DFT results

ordered Zr0.5Hf0.25Ti0.25GeSi (C2) was studied in vdW-DF-C09 (remark: doubtful: it includes the strain energy of another functional's geometry), where its mixing energy relative to ZrTiGe2Si2 and ZrHfGe2Si2 in the C2 structure equals 0.643 meV/atom.